Simulation summary

Q: What does r2SCAN+U+rVV10 give for CoThCl₆ (P3̄1c)?
A: The computed direct gap E_g^dir is 3.42 eV.